Calculated properties

amorphous Nb51Ti27La22 oxide
functional: r2SCAN+rVV10
remark: a learned potential made the glass; this method failed its lab check; its conductivities tend to be low
κAF at 600 K: 0.951 W m⁻¹ K⁻¹

amorphous Ag25Se75
functional: r2SCAN+rVV10
remark: a learned potential made the glass; this method failed its lab check; its conductivities tend to be low
κAF at 100 K: 0.177 W m⁻¹ K⁻¹
κAF at 150 K: 0.186 W m⁻¹ K⁻¹
κAF at 200 K: 0.189 W m⁻¹ K⁻¹
κAF at 250 K: 0.191 W m⁻¹ K⁻¹
κAF at 400 K: 0.193 W m⁻¹ K⁻¹
κAF at 500 K: 0.193 W m⁻¹ K⁻¹

melt-quenched amorphous (HfO2)0.83(SiO2)0.17
functional: r2SCAN+rVV10
remark: a learned potential made the glass; this method failed its lab check; its conductivities tend to be low
κAF at 100 K: 0.387 W m⁻¹ K⁻¹
κAF at 150 K: 0.531 W m⁻¹ K⁻¹
κAF at 200 K: 0.640 W m⁻¹ K⁻¹
κAF at 250 K: 0.720 W m⁻¹ K⁻¹
κAF at 400 K: 0.852 W m⁻¹ K⁻¹
κAF at 500 K: 0.894 W m⁻¹ K⁻¹

amorphous Sb42Ge22Se36
functional: r2SCAN+rVV10
remark: a learned potential made the glass; this method failed its lab check; its conductivities tend to be low
κAF at 100 K: 0.150 W m⁻¹ K⁻¹
κAF at 150 K: 0.158 W m⁻¹ K⁻¹
κAF at 200 K: 0.160 W m⁻¹ K⁻¹
κAF at 250 K: 0.162 W m⁻¹ K⁻¹
κAF at 400 K: 0.163 W m⁻¹ K⁻¹
κAF at 500 K: 0.164 W m⁻¹ K⁻¹

melt-quenched amorphous (HfO2)0.675(La2O3)0.325
functional: r2SCAN+rVV10
remark: a learned potential made the glass; this method failed its lab check; its conductivities tend to be low
κAF at 100 K: 0.415 W m⁻¹ K⁻¹
κAF at 150 K: 0.554 W m⁻¹ K⁻¹
κAF at 200 K: 0.651 W m⁻¹ K⁻¹
κAF at 250 K: 0.717 W m⁻¹ K⁻¹
κAF at 400 K: 0.818 W m⁻¹ K⁻¹
κAF at 500 K: 0.847 W m⁻¹ K⁻¹

melt-quenched amorphous (SiO2)0.51(MgO)0.49
functional: r2SCAN+rVV10
remark: a learned potential made the glass; this method failed its lab check; its conductivities tend to be low
κAF at 600 K: 1.27 W m⁻¹ K⁻¹

amorphous Sb37S63
functional: r2SCAN+rVV10
remark: a learned potential made the glass; this method failed its lab check; its conductivities tend to be low
κAF at 100 K: 0.162 W m⁻¹ K⁻¹
κAF at 150 K: 0.185 W m⁻¹ K⁻¹
κAF at 200 K: 0.198 W m⁻¹ K⁻¹
κAF at 250 K: 0.204 W m⁻¹ K⁻¹
κAF at 400 K: 0.213 W m⁻¹ K⁻¹
κAF at 500 K: 0.215 W m⁻¹ K⁻¹

melt-quenched amorphous (Ta2O5)0.887(HfO2)0.113
functional: r2SCAN+rVV10
remark: a learned potential made the glass; this method failed its lab check; its conductivities tend to be low
κAF at 600 K: 0.779 W m⁻¹ K⁻¹

melt-quenched amorphous (Al2O3)0.242(BaO)0.311(ZrO2)0.248(SiO2)0.199
functional: r2SCAN+rVV10
remark: a learned potential made the glass; this method failed its lab check; its conductivities tend to be low
κAF at 100 K: 0.347 W m⁻¹ K⁻¹
κAF at 150 K: 0.473 W m⁻¹ K⁻¹
κAF at 200 K: 0.562 W m⁻¹ K⁻¹
κAF at 250 K: 0.626 W m⁻¹ K⁻¹
κAF at 400 K: 0.731 W m⁻¹ K⁻¹
κAF at 500 K: 0.765 W m⁻¹ K⁻¹

melt-quenched amorphous Ga19Si11Te51Se19
functional: r2SCAN+rVV10
remark: a learned potential made the glass; this method failed its lab check; its conductivities tend to be low
κAF at 100 K: 0.112 W m⁻¹ K⁻¹
κAF at 150 K: 0.117 W m⁻¹ K⁻¹
κAF at 200 K: 0.118 W m⁻¹ K⁻¹
κAF at 250 K: 0.119 W m⁻¹ K⁻¹
κAF at 400 K: 0.120 W m⁻¹ K⁻¹
κAF at 500 K: 0.121 W m⁻¹ K⁻¹

melt-quenched amorphous Ge26Te39Se35
functional: r2SCAN+rVV10
remark: a learned potential made the glass; this method failed its lab check; its conductivities tend to be low
κAF at 600 K: 0.130 W m⁻¹ K⁻¹

melt-quenched amorphous (La2O3)0.88(Al2O3)0.12
functional: r2SCAN+rVV10
remark: a learned potential made the glass; this method failed its lab check; its conductivities tend to be low
κAF at 600 K: 0.785 W m⁻¹ K⁻¹

amorphous Si87Al13 oxynitride with 43% N
functional: r2SCAN+rVV10
remark: a learned potential made the glass; this method failed its lab check; its conductivities tend to be low
κAF at 600 K: 1.38 W m⁻¹ K⁻¹

amorphous Si57H35C8 at 2.213 g/cm³
functional: r2SCAN+rVV10
remark: a learned potential made the glass; the alloy has partly unmixed; this method failed its lab check; its conductivities tend to be low
κAF at 600 K: 0.639 W m⁻¹ K⁻¹

amorphous Si67La33 oxynitride with 39% N
functional: r2SCAN+rVV10
remark: a learned potential made the glass; this method failed its lab check; its conductivities tend to be low
κAF at 100 K: 0.337 W m⁻¹ K⁻¹
κAF at 150 K: 0.475 W m⁻¹ K⁻¹
κAF at 200 K: 0.577 W m⁻¹ K⁻¹
κAF at 250 K: 0.652 W m⁻¹ K⁻¹
κAF at 400 K: 0.784 W m⁻¹ K⁻¹
κAF at 500 K: 0.831 W m⁻¹ K⁻¹

melt-quenched amorphous (ZrO2)0.87(HfO2)0.13
functional: r2SCAN+rVV10
remark: a learned potential made the glass; this method failed its lab check; its conductivities tend to be low
κAF at 600 K: 1.22 W m⁻¹ K⁻¹

melt-quenched amorphous Ge15As21Te64
functional: r2SCAN+rVV10
remark: a learned potential made the glass; this method failed its lab check; its conductivities tend to be low
κAF at 600 K: 0.131 W m⁻¹ K⁻¹

melt-quenched amorphous Ge44Sb19Se37
functional: r2SCAN+rVV10
remark: a learned potential made the glass; this method failed its lab check; its conductivities tend to be low
κAF at 100 K: 0.175 W m⁻¹ K⁻¹
κAF at 150 K: 0.186 W m⁻¹ K⁻¹
κAF at 200 K: 0.191 W m⁻¹ K⁻¹
κAF at 250 K: 0.193 W m⁻¹ K⁻¹
κAF at 400 K: 0.196 W m⁻¹ K⁻¹
κAF at 500 K: 0.197 W m⁻¹ K⁻¹

amorphous AlPO4
functional: r2SCAN+rVV10
remark: a learned potential made the glass; this method failed its lab check; its conductivities tend to be low
κAF at 600 K: 0.983 W m⁻¹ K⁻¹

melt-quenched amorphous Ge26As5Sb13Se56
functional: r2SCAN+rVV10
remark: a learned potential made the glass; this method failed its lab check; its conductivities tend to be low
κAF at 100 K: 0.142 W m⁻¹ K⁻¹
κAF at 150 K: 0.151 W m⁻¹ K⁻¹
κAF at 200 K: 0.154 W m⁻¹ K⁻¹
κAF at 250 K: 0.156 W m⁻¹ K⁻¹
κAF at 400 K: 0.158 W m⁻¹ K⁻¹
κAF at 500 K: 0.159 W m⁻¹ K⁻¹

melt-quenched amorphous Ge25Sb35Se40
functional: r2SCAN+rVV10
remark: a learned potential made the glass; this method failed its lab check; its conductivities tend to be low
κAF at 100 K: 0.150 W m⁻¹ K⁻¹
κAF at 150 K: 0.158 W m⁻¹ K⁻¹
κAF at 200 K: 0.161 W m⁻¹ K⁻¹
κAF at 250 K: 0.163 W m⁻¹ K⁻¹
κAF at 400 K: 0.164 W m⁻¹ K⁻¹
κAF at 500 K: 0.165 W m⁻¹ K⁻¹

melt-quenched amorphous Si28C72 (at.%, density 2.176 g/cm³)
functional: r2SCAN+rVV10
remark: a learned potential made the glass; this method failed its lab check; its conductivities tend to be low
κAF at 100 K: 0.401 W m⁻¹ K⁻¹
κAF at 150 K: 0.626 W m⁻¹ K⁻¹
κAF at 200 K: 0.796 W m⁻¹ K⁻¹
κAF at 250 K: 0.921 W m⁻¹ K⁻¹
κAF at 400 K: 1.14 W m⁻¹ K⁻¹
κAF at 500 K: 1.21 W m⁻¹ K⁻¹

melt-quenched amorphous (Ta2O5)0.673(Al2O3)0.145(ZrO2)0.182
functional: r2SCAN+rVV10
remark: a learned potential made the glass; this method failed its lab check; its conductivities tend to be low
κAF at 600 K: 0.828 W m⁻¹ K⁻¹

melt-quenched amorphous Si0.73Al0.27O0.875N0.66
functional: r2SCAN+rVV10
remark: a learned potential made the glass; this method failed its lab check; its conductivities tend to be low
κAF at 600 K: 1.53 W m⁻¹ K⁻¹

melt-quenched amorphous (In2O3)0.676(Al2O3)0.12(SnO2)0.148(Ga2O3)0.056
functional: r2SCAN+rVV10
remark: a learned potential made the glass; this method failed its lab check; its conductivities tend to be low
κAF at 600 K: 0.874 W m⁻¹ K⁻¹

melt-quenched amorphous Zr0.58Hf0.42O1.455N0.364
functional: r2SCAN+rVV10
remark: a learned potential made the glass; this method failed its lab check; its conductivities tend to be low
κAF at 600 K: 1.06 W m⁻¹ K⁻¹

amorphous Ge42Ti27Nb19Hf12 oxide
functional: r2SCAN+rVV10
remark: a learned potential made the glass; this method failed its lab check; its conductivities tend to be low
κAF at 100 K: 0.394 W m⁻¹ K⁻¹
κAF at 150 K: 0.529 W m⁻¹ K⁻¹
κAF at 200 K: 0.622 W m⁻¹ K⁻¹
κAF at 250 K: 0.690 W m⁻¹ K⁻¹
κAF at 400 K: 0.807 W m⁻¹ K⁻¹
κAF at 500 K: 0.847 W m⁻¹ K⁻¹

melt-quenched amorphous (SiO2)0.71(K2O)0.194(P2O5)0.097
functional: r2SCAN+rVV10
remark: a learned potential made the glass; this method failed its lab check; its conductivities tend to be low
κAF at 100 K: 0.339 W m⁻¹ K⁻¹
κAF at 150 K: 0.433 W m⁻¹ K⁻¹
κAF at 200 K: 0.497 W m⁻¹ K⁻¹
κAF at 250 K: 0.544 W m⁻¹ K⁻¹
κAF at 400 K: 0.633 W m⁻¹ K⁻¹
κAF at 500 K: 0.667 W m⁻¹ K⁻¹

melt-quenched amorphous Hf0.62Si0.38O0.979N0.68
functional: r2SCAN+rVV10
remark: a learned potential made the glass; this method failed its lab check; its conductivities tend to be low
κAF at 600 K: 0.861 W m⁻¹ K⁻¹

melt-quenched amorphous (SiO2)0.6(CaO)0.4
functional: r2SCAN+rVV10
remark: a learned potential made the glass; this method failed its lab check; its conductivities tend to be low
κAF at 600 K: 0.961 W m⁻¹ K⁻¹

melt-quenched amorphous (Ga2O3)0.587(SnO2)0.413
functional: r2SCAN+rVV10
remark: a learned potential made the glass; this method failed its lab check; its conductivities tend to be low
κAF at 600 K: 1.02 W m⁻¹ K⁻¹

melt-quenched amorphous Ge19Sb36Te28S17
functional: r2SCAN+rVV10
remark: a learned potential made the glass; this method failed its lab check; its conductivities tend to be low
κAF at 600 K: 0.149 W m⁻¹ K⁻¹